Calculated properties

compound & space group & system & theory & substitution energy [eV] \\
\hline
LuAlB$_2$O$_6$ & R$\bar{3}$, rhombohedral & Cl substitutional on O, site fraction 1/24 & DFT-HSE06 & 6.97 \\